The etch step (*Ge)GeCl3 + HCl(g) → *GeH + GeCl4(g) (HCl breaking the last Ge-Ge back bond) on (111) surface of germanium with every outermost atom terminated by a single hydrogen atom (lateral cell size: 1.25 nm²) was studied in HSE06-D3(BJ)//r2SCAN+rVV10 (remark: not checked against measurements), where its initial-state adsorption energy Ead (negative for binding) equals -0.27 eV, its reaction energy ΔEr (free reactants → free products) equals 0.66 eV, its relative energy of the adsorbed product state (separated reactants = 0) equals 0.34 eV and its desorption energy of the gas-phase product equals 0.32 eV.
The reaction SnH4(g) → SnH3* + H* (dissociative adsorption) at neighbouring atoms of two dimers in one row (bare Ge and bare Ge) on bare silicon (001) wafer surface, 2×1 reconstructed (2.36 nm² simulation cell) was studied in r2SCAN+rVV10 (remark: not checked against measurements), where its pre-reaction adsorption energy, negative when bound equals -0.73 eV.
The reaction O-H* + TiI4 → O-TiI3* + HI (first ligand exchange) on hydroxylated monoclinic HfO2(-111) surface bearing 2.3 terminal OH and 2.3 bridging OH per nm² (computational cell spanning 1.31 nm^2) was studied in rev-vdW-DF2//r2SCAN+rVV10 (remark: not checked against measurements), where its reactant Ead (negative for exothermic adsorption) equals -1.53 eV, its reaction energy after byproduct desorption, relative to the separated reactants equals -1.24 eV, its net energy change from isolated reactants to isolated products at the most favorable site examined equals -1.32 eV, its relative energy of the adsorbed product state before desorption (separated reactants = 0) equals -1.93 eV and its desorption energy of the gas-phase product equals 0.69 eV.
The reaction SiHCl3(g) + H* → SiHCl2* + HCl(g) (exchange with a surface group; the molecule's Si atom gives one of its own H atoms to the leaving group, and takes the surface's) at a surface Sn atom next to Ge on hydrogen-terminated Ge(001)-2×1 surface (2.56 nm² simulation cell) was studied in RPBE//r2SCAN+rVV10 (remark: not checked against measurements), where its pre-reaction adsorption energy, negative when bound equals 0.24 eV, its net reaction energy including product desorption, from separated reactants to separated products equals 0.70 eV, its energy change from separated reactants to products still adsorbed on the surface equals 0.86 eV and its desorption energy of the gaseous product equals -0.16 eV.
The etch step *GaCl + HCl(g) → *GaCl-Cl + H (on 1 As), where Cl is shared with Ga (HCl splitting its H-Cl bond; once the site has reacted with 1 HCl) on bare GaAs(110) (1.35 nm² cell) was studied in r2SCAN+rVV10 (remark: not checked against measurements), where its initial-state adsorption energy Ead (negative for binding) equals -0.76 eV and its energy of reaction (infinitely separated reactants to product) equals -0.34 eV.
Within HSE06-D3(BJ)//r2SCAN+rVV10, the ligand transfer F* + Si(CH3)3(OCH3) → OCH3* + SiF(CH3)3, which hands OCH3 to a top Zn atom (originally bonded to 4 F and 1 O) on fluorinated wurtzite ZnO(10-10), with 11.9 F per nm² (1.34 nm² cell) (remark: not checked against measurements; the surface is metastable, as it has a lower form) is found to have a binding energy of the reactant on the surface before reaction (negative if bound) of -0.78 eV, a reaction energy ΔE = E(separated products) − E(separated reactants) of -0.47 eV, a reaction energy with products still adsorbed, relative to the separated reactants of -1.07 eV, a product desorption energy of 0.60 eV and a reaction energy ΔE = E(separated products) − E(separated reactants), lowest-energy surface structure found of -0.57 eV.
Within rev-vdW-DF2//r2SCAN+rVV10, the ligand transfer F* + Al(C2H5)3 → C2H5* + AlF(C2H5)2, which hands C2H5 to a top Al atom (originally bonded to 3 O and 3 F) on fluorinated α-Al2O3 (0001) surface with an F coverage of 15.3 nm⁻² (in-plane supercell area: 1.37 nm2) (remark: not checked against measurements) is found to have a binding energy of the reactant on the surface before reaction (negative if bound) of -0.49 eV and a reaction energy ΔE = E(separated products) − E(separated reactants), lowest-energy surface structure found of 0.93 eV.
The etch step (*O)3SiF + CF2(g) → (*O)2SiF-CF2-*O (CF2 inserting into the Si-O back bond) on noncrystalline SiO2 surface with 4.1 OH per 100 Å² (pre-reaction Si–F 1.58 Å, Si–O 1.60/1.61/1.63 Å at the reacting Si, 1.60 Å bond cleaved, 1.45 nm² in-plane cell) was studied in HSE06-D3(BJ)//r2SCAN+rVV10 with a ωB97M-V cluster correction (remark: not checked against measurements; one patch of a glass that a learned potential made; one site of one small amorphous model; the reference surface relaxed to a lower form; the surface is metastable, as it has a lower form), where its initial-state adsorption energy Ead (negative for binding) equals -0.13 eV and its energy of reaction (infinitely separated reactants to product) equals -0.19 eV.
The ligand transfer F* + AlH(CH3)2 → H* + AlF(CH3)2, which hands H to a top Al atom (originally bonded to 4 F and 2 O) on AlOF in amorphous form (in-plane supercell area: 1.39 nm2) was studied in ωB97M-V//r2SCAN+rVV10 (remark: not checked against measurements; one site of one small amorphous model; the starting site has a lower form), where its binding energy of the reactant on the surface before reaction (negative if bound) equals -1.92 eV, its reaction energy with products still adsorbed, relative to the separated reactants equals -1.62 eV and its reaction energy ΔE = E(separated products) − E(separated reactants), lowest-energy surface structure found equals 0.02 eV.
Within RPBE//r2SCAN+rVV10, the reaction SiF4(g) → SiF3* + F* (dissociative adsorption; SiF3 goes to the Si rest atom and F to the Si adatom) at an adatom and the nearest rest atom (bare Si and bare Si) on clean Si(111)-2×2 with adatoms (1.54 nm² cell) (remark: not checked against measurements) is found to have a reactant Ead (negative for exothermic adsorption) of 0.09 eV and an energy change on forming the product from the separated reactants of -1.21 eV.
The reaction B-N-H* + AlMe3 → B-N-AlMe2* + CH4 (next cycle's ligand exchange; following N-H* + BCl3 → N-BCl2* + HCl and then N-BCl2* + NH3 → N-BCl(NH2)* + HCl and then N-BCl(NH2)* + NH3 → N-B(NH2)2* + HCl; the grafted B is bonded to one NH of the surface) on β-Si3N4(0001) slab with 6.0 NH2 and 6.0 NH surface sites per nm² (computational cell spanning 1.50 nm^2) was studied in rev-vdW-DF2//r2SCAN+rVV10 (remark: not checked against measurements), where its reactant Ead (negative for exothermic adsorption) equals -1.33 eV, its reaction energy after byproduct desorption, relative to the separated reactants equals -1.78 eV, its net energy change from isolated reactants to isolated products at the most favorable site examined equals -1.89 eV, its relative energy of the adsorbed product state before desorption (separated reactants = 0) equals -1.87 eV and its desorption energy of the gas-phase product equals 0.09 eV.
Within ωB97M-V//r2SCAN+rVV10, the ligand transfer O* + COCl2 → O-COCl* + Cl*, which hands Cl to a top Ti atom (originally bonded to 5 O) on clean TiO2(110) (rutile) (in-plane supercell area: 1.15 nm2) (remark: not checked against measurements; sensitive to the slab's thickness) is found to have a binding energy of the reactant on the surface before reaction (negative if bound) of -0.92 eV and a product energy with respect to the separated reactants of -2.42 eV.
Within rev-vdW-DF2//r2SCAN+rVV10, the ligand transfer Cl* + Si(CH3)3(NMe2) → NMe2* + SiCl(CH3)3, which hands NMe2 to a top Mg atom (originally bonded to 5 Cl) on MgCl2(10-14) (1.56 nm² cell) (remark: not checked against measurements) is found to have a binding energy of the reactant on the surface before reaction (negative if bound) of -0.94 eV, a reaction energy ΔE = E(separated products) − E(separated reactants) of 0.37 eV and a reaction energy with products still adsorbed, relative to the separated reactants of 1.07 eV.
Within RPBE//r2SCAN+rVV10, the reaction H(g) + NH2* → NH* + H2(g) (abstraction by a radical) at a surface C atom on otherwise H-saturated diamond(001)-2×1 slab (neighbouring C atom carrying H, lateral cell area 1.01 nm²) (remark: not checked against measurements) is found to have a pre-reaction adsorption energy, negative when bound of 0.07 eV, a net reaction energy including product desorption, from separated reactants to separated products of -0.46 eV, an energy change from separated reactants to products still adsorbed on the surface of -0.46 eV and a desorption energy of the gaseous product of -0.01 eV.
The ligand transfer F* + SiCl(CH3)3 → Cl* + SiF(CH3)3, which hands Cl to a top Al atom (originally bonded to 6 F) on six-coordinate site of α-AlF3(01-12) (in-plane supercell area: 1.92 nm2) was studied in HSE06-D3(BJ)//r2SCAN+rVV10 (remark: not checked against measurements), where its binding energy of the reactant on the surface before reaction (negative if bound) equals -1.09 eV, its reaction energy with products still adsorbed, relative to the separated reactants equals -0.62 eV and its reaction energy ΔE = E(separated products) − E(separated reactants), lowest-energy surface structure found equals -0.05 eV.
Within r2SCAN+rVV10, the reaction O-H* + ZnEt2 → O-ZnEt* + C2H6 (first ligand exchange) on TiN(111), with a full layer of O in the places of the next N, and H on one O in three (0.93 nm² cell) (remark: not checked against measurements) is found to have a pre-reaction adsorption energy, negative when bound of -0.78 eV, a net reaction energy including product desorption, from separated reactants to separated products of -1.83 eV, a reaction energy for the lowest-energy site found, between separated reactants and separated products of -1.89 eV, an energy change from separated reactants to products still adsorbed on the surface of -2.16 eV and a desorption energy of the gaseous product of 0.33 eV.
Within RPBE//r2SCAN+rVV10, the ligand transfer Cl* + HCOOH → HCOO* + HCl, which hands HCOO to a top La atom (originally bonded to 8 Cl) on LaCl3(10-10) (in-plane supercell area: 1.96 nm2) (remark: not checked against measurements) is found to have a binding energy of the reactant on the surface before reaction (negative if bound) of -0.48 eV, a reaction energy ΔE = E(separated products) − E(separated reactants) of -0.16 eV, a reaction energy with products still adsorbed, relative to the separated reactants of -0.13 eV and a product desorption energy of -0.04 eV.
The etch step NF3(g) → 2 F (each on 1 Sn) + NF (on 1 O) (NF3 breaking its N-F bond) on clean rutile-type SnO2(110) (lateral cell size: 1.29 nm²) was studied in RPBE//r2SCAN+rVV10 (remark: not checked against measurements; sensitive to the slab's thickness), where its initial-state adsorption energy Ead (negative for binding) equals 0.15 eV and its energy of reaction (infinitely separated reactants to product) equals -2.63 eV.
The etch step *AlF + HF(g) → *AlF-F + H (on 1 N) (HF splitting its H-F bond) on (0001) face of AlN with 0.75 F per topmost Al atom (at a site with one Al that starts bonded to F at 1.67, N at 1.91, N at 1.93 and N at 1.93 Å, 1.00 nm² cell) was studied in RPBE//r2SCAN+rVV10 (remark: not checked against measurements; the polar slab has an unscreened field), where its initial-state adsorption energy Ead (negative for binding) equals -0.84 eV and its energy of reaction (infinitely separated reactants to product) equals -0.28 eV.